Calculated properties

crystal	space group	functional	result
HfNbCu₂Si₄	P4mm	r2SCAN meta-GGA	3p-projected electron count per Si site in the occupied bands 2.9; barycentre of the filled part of the Si 3p band referenced to the Fermi energy -3.84 eV
dolomite-type barium titanium borate	-	r2SCAN meta-GGA	2p-projected electron count per O site in the occupied bands 5.0; O 2p-band center vs. VBM (occupied states) -2.96 eV
La₆SbO₁₂	R-3	r2SCAN meta-GGA	5d-projected electron count per La site in the occupied bands 1.1; barycentre of the filled part of the La 5d band referenced to the Fermi energy -1.82 eV; 4f-projected electron count per La site in the occupied bands 0.2; barycentre of the filled part of the La 4f band referenced to the Fermi energy -0.94 eV; 5s-projected electron count per Sb site in the occupied bands 0.8; barycentre of the filled part of the Sb 5s band referenced to the Fermi energy -6.87 eV
Sc6ZrS8	Fm-3m	r2SCAN meta-GGA	3d-projected electron count per Sc site in the occupied bands 1.9; 4d-projected electron count per Zr site in the occupied bands 3.0; 3p-projected electron count per S site in the occupied bands 4.7; barycentre of the filled part of the S 3p band referenced to the Fermi energy -5.19 eV
Tl2PuSnSe4	P2/m	r2SCAN+rVV10	5s-projected electron count per Sn site in the occupied bands 1.8; barycentre of the filled part of the Sn 5s band referenced to the Fermi energy -5.63 eV; 5p-projected electron count per Sn site in the occupied bands 1.7; 4p-projected electron count per Se site in the occupied bands 4.4; barycentre of the filled part of the Se 4p band referenced to the Fermi energy -2.63 eV
YbAgAuSi2	I-4m2	r2SCAN meta-GGA	5d-projected electron count per Au site in the occupied bands 9.6; barycentre of the filled part of the Au 5d band referenced to the Fermi energy -5.57 eV; 3p-projected electron count per Si site in the occupied bands 3.1; barycentre of the filled part of the Si 3p band referenced to the Fermi energy -3.73 eV
MnPd4In3	P4/mmm	r2SCAN meta-GGA	3d-projected electron count per Mn site in the occupied bands 5.4; barycentre of the filled part of the Mn 3d band referenced to the Fermi energy -3.51 eV; 4d-projected electron count per Pd site in the occupied bands 9.4; barycentre of the filled part of the Pd 4d band referenced to the Fermi energy -3.32 eV; 5s-projected electron count per In site in the occupied bands 1.0; barycentre of the filled part of the In 5s band referenced to the Fermi energy -6.68 eV
MgAgInGa	R3m	r2SCAN meta-GGA	4s-projected electron count per Ga site in the occupied bands 1.3; barycentre of the filled part of the Ga 4s band referenced to the Fermi energy -6.59 eV; 4p-projected electron count per Ga site in the occupied bands 2.8; barycentre of the filled part of the Ga 4p band referenced to the Fermi energy -3.05 eV
Y₈PtSb₃Te₄	R-3m	r2SCAN+rVV10	5p-projected electron count per Sb site in the occupied bands 3.9; barycentre of the filled part of the Sb 5p band referenced to the Fermi energy -2.80 eV; 5s-projected electron count per Te site in the occupied bands 1.7; barycentre of the filled part of the Te 5s band referenced to the Fermi energy -12.32 eV; 5p-projected electron count per Te site in the occupied bands 4.6; barycentre of the filled part of the Te 5p band referenced to the Fermi energy -3.94 eV
MgZrAl2	P4/mmm	r2SCAN meta-GGA	4d-projected electron count per Zr site in the occupied bands 3.6; barycentre of the filled part of the Zr 4d band referenced to the Fermi energy -2.04 eV; 3p-projected electron count per Al site in the occupied bands 2.5; barycentre of the filled part of the Al 3p band referenced to the Fermi energy -3.05 eV
SrY₃Pt₈	P3m1	r2SCAN meta-GGA	4d-projected electron count per Y site in the occupied bands 2.0; barycentre of the filled part of the Y 4d band referenced to the Fermi energy -3.07 eV; 5d-projected electron count per Pt site in the occupied bands 9.0; barycentre of the filled part of the Pt 5d band referenced to the Fermi energy -3.47 eV
Y₆MgSe₈	Fm-3m	r2SCAN+rVV10	4d-projected electron count per Y site in the occupied bands 2.1; 4p-projected electron count per Se site in the occupied bands 4.7; barycentre of the filled part of the Se 4p band referenced to the Fermi energy -4.73 eV
AgPd₂S₄	Fd-3m	r2SCAN meta-GGA	4d-projected electron count per Ag site in the occupied bands 9.7; barycentre of the filled part of the Ag 4d band referenced to the Fermi energy -4.41 eV; 4d-projected electron count per Pd site in the occupied bands 8.6; barycentre of the filled part of the Pd 4d band referenced to the Fermi energy -4.38 eV; 3p-projected electron count per S site in the occupied bands 4.5; barycentre of the filled part of the S 3p band referenced to the Fermi energy -4.14 eV
Ca₂LaAu₆	P6/mmm	r2SCAN meta-GGA	5d-projected electron count per La site in the occupied bands 2.2; barycentre of the filled part of the La 5d band referenced to the Fermi energy -3.04 eV; 4f-projected electron count per La site in the occupied bands 0.2; barycentre of the filled part of the La 4f band referenced to the Fermi energy -2.55 eV; 5d-projected electron count per Au site in the occupied bands 9.8; barycentre of the filled part of the Au 5d band referenced to the Fermi energy -4.58 eV
LaNi₂Cu₄	I4/mmm	r2SCAN meta-GGA	5d-projected electron count per La site in the occupied bands 2.8; barycentre of the filled part of the La 5d band referenced to the Fermi energy -3.15 eV; 4f-projected electron count per La site in the occupied bands 0.2; barycentre of the filled part of the La 4f band referenced to the Fermi energy -2.54 eV; 3d-projected electron count per Ni site in the occupied bands 8.9; barycentre of the filled part of the Ni 3d band referenced to the Fermi energy -1.46 eV
alpha-mercurous molybdate	-	r2SCAN+rVV10	5d-projected electron count per Hg site in the occupied bands 9.9; Hg 5d-band center vs. VBM (occupied states) -5.58 eV; 4d-projected electron count per Mo site in the occupied bands 3.4; Mo 4d-band center vs. VBM (occupied states) -4.69 eV; 2p-projected electron count per O site in the occupied bands 4.9; O 2p-band center vs. VBM (occupied states) -3.14 eV
C17H16ClNO2	P-1	r2SCAN+rVV10	2p-projected electron count per C site in the occupied bands 2.8; C 2p-band center vs. VBM (occupied states) -4.88 eV; 1s-projected electron count per H site in the occupied bands 0.7; H 1s-band center vs. VBM (occupied states) -5.41 eV; 2p-projected electron count per O site in the occupied bands 4.5; O 2p-band center vs. VBM (occupied states) -3.99 eV
LiBa₄Pu₃O₁₂	C2/m	r2SCAN+U	5p-projected electron count per Ba site in the occupied bands 5.9; Ba 5p-band center vs. VBM (occupied states) -11.95 eV; 6d-projected electron count per Pu site in the occupied bands 1.6; Pu 6d-band center vs. VBM (occupied states) -3.74 eV; 5f-projected electron count per Pu site in the occupied bands 4.8; Pu 5f-band center vs. VBM (occupied states) -1.83 eV
Ba₂InSn₈	P-1	r2SCAN meta-GGA	5p-projected electron count per Ba site in the occupied bands 6.0; barycentre of the filled part of the Ba 5p band referenced to the Fermi energy -14.04 eV; 5s-projected electron count per In site in the occupied bands 1.3; barycentre of the filled part of the In 5s band referenced to the Fermi energy -5.23 eV; 5p-projected electron count per In site in the occupied bands 2.0; barycentre of the filled part of the In 5p band referenced to the Fermi energy -3.32 eV
SrIr₅Zn₇	Imm2	r2SCAN meta-GGA	5d-projected electron count per Ir site in the occupied bands 8.4; barycentre of the filled part of the Ir 5d band referenced to the Fermi energy -2.74 eV; 3d-projected electron count per Zn site in the occupied bands 10; barycentre of the filled part of the Zn 3d band referenced to the Fermi energy -7.37 eV
CeEu2Si4	Immm	r2SCAN meta-GGA	5d-projected electron count per Ce site in the occupied bands 2.3; barycentre of the filled part of the Ce 5d band referenced to the Fermi energy -2.42 eV; 4f-projected electron count per Ce site in the occupied bands 1.1; barycentre of the filled part of the Ce 4f band referenced to the Fermi energy -0.31 eV; 5d-projected electron count per Eu site in the occupied bands 1.8; barycentre of the filled part of the Eu 5d band referenced to the Fermi energy -2.40 eV
AgSeO₃	P2₁/m	r2SCAN+rVV10	4d-projected electron count per Ag site in the occupied bands 9.7; barycentre of the filled part of the Ag 4d band referenced to the Fermi energy -2.40 eV; 4p-projected electron count per Se site in the occupied bands 1.9; barycentre of the filled part of the Se 4p band referenced to the Fermi energy -5.93 eV; 2p-projected electron count per O site in the occupied bands 4.8; barycentre of the filled part of the O 2p band referenced to the Fermi energy -3.84 eV
MnInF₃	P-1	r2SCAN+U+rVV10	3d-projected electron count per Mn site in the occupied bands 5.1; Mn 3d-band center vs. VBM (occupied states) -3.36 eV; 5s-projected electron count per In site in the occupied bands 1.6; In 5s-band center vs. VBM (occupied states) -2.73 eV; 5p-projected electron count per In site in the occupied bands 0.7; In 5p-band center vs. VBM (occupied states) -4.17 eV
CaLaRh₂Al	Imm2	r2SCAN meta-GGA	3p-projected electron count per Al site in the occupied bands 2.1; barycentre of the filled part of the Al 3p band referenced to the Fermi energy -2.73 eV
Pd₆SbTe₂	I4mm	r2SCAN meta-GGA	4d-projected electron count per Pd site in the occupied bands 9.3; barycentre of the filled part of the Pd 4d band referenced to the Fermi energy -3.09 eV; 5s-projected electron count per Sb site in the occupied bands 1.6; barycentre of the filled part of the Sb 5s band referenced to the Fermi energy -10.23 eV; 5p-projected electron count per Sb site in the occupied bands 3.2; barycentre of the filled part of the Sb 5p band referenced to the Fermi energy -4.80 eV
MnFeCo2P2	Pmc21	r2SCAN meta-GGA	3p-projected electron count per P site in the occupied bands 3.8; barycentre of the filled part of the P 3p band referenced to the Fermi energy -5.66 eV
Sc6CuIn2	P-62m	r2SCAN meta-GGA	5p-projected electron count per In site in the occupied bands 2.8; barycentre of the filled part of the In 5p band referenced to the Fermi energy -1.89 eV
Y₂Ni₄SbAs₃	P-4m2	r2SCAN meta-GGA	4d-projected electron count per Y site in the occupied bands 2.2; barycentre of the filled part of the Y 4d band referenced to the Fermi energy -3.03 eV; 3d-projected electron count per Ni site in the occupied bands 8.9; barycentre of the filled part of the Ni 3d band referenced to the Fermi energy -2.15 eV; 5s-projected electron count per Sb site in the occupied bands 1.6; barycentre of the filled part of the Sb 5s band referenced to the Fermi energy -10.38 eV
HfV(PO4)3	R3c	r2SCAN meta-GGA	5d-projected electron count per Hf site in the occupied bands 1.7; Hf 5d-band center vs. VBM (occupied states) -4.06 eV; 3d-projected electron count per V site in the occupied bands 2.9; V 3d-band center vs. VBM (occupied states) -4.23 eV; 3p-projected electron count per P site in the occupied bands 1.0; P 3p-band center vs. VBM (occupied states) -5.17 eV
RbLiZnS2	I-4m2	r2SCAN meta-GGA	4p-projected electron count per Rb site in the occupied bands 6.0; Rb 4p-band center vs. VBM (occupied states) -10.23 eV; 3d-projected electron count per Zn site in the occupied bands 10; Zn 3d-band center vs. VBM (occupied states) -5.86 eV; 3p-projected electron count per S site in the occupied bands 5.3; S 3p-band center vs. VBM (occupied states) -1.51 eV
Y₄Co₃In₁₆	P4/mmm	r2SCAN meta-GGA	5p-projected electron count per In site in the occupied bands 2.1; barycentre of the filled part of the In 5p band referenced to the Fermi energy -3.30 eV
Rb₂TcCl₂F₄	C2/m	r2SCAN meta-GGA	2p-projected electron count per F site in the occupied bands 5.6; F 2p-band center vs. VBM (occupied states) -3.89 eV